* Zn15Ni13Co2O30(OH)2 (Cm): r2SCAN+U bulk modulus K 187 GPa
* antimony tribromide (No. 148): HSE calculated smallest valence-to-conduction band separation at the same k-point 3.36 eV, calculated band gap in the presence of spin-orbit coupling 3.19 eV
* MnCl2 (P-3m1): r2SCAN+rVV10 exfoliation energy 12.8 meV/Å²
* MoGa2 (131) (No. 63): r²SCAN electron work function 4.4 eV